DFT results

LAK on r2SCAN geometries gives an O atom (bonded to 1 In, 1 Ga and 1 Zn; 2.48 Å from the defect) at an O vacancy holding two H (charge +2; as one H on metal and a hydroxyl; the missing O was bonded to 2 In, 1 Ga and 1 Zn; nearest metals Zn at 2.0 Å, Ga at 2.1 Å, In at 2.6 Å, In at 2.7 Å and Ga at 3.3 Å) in low-density non-crystalline InGaZnO4 (mass density 4.75 g/cm³) (remark: such values missed their lab check; a learned potential made the glass; the sign means little, as η is near 1) a ¹⁷O quadrupole coupling constant (C_Q) of 4.12 MHz.